DFT results

BLYP predicts that a 2D sheet of ordered GaTe₀.₂₅Se₀.₂₅S₀.₅ (remark: doubtful) has an E_vac − E_CBM of 4.57 eV.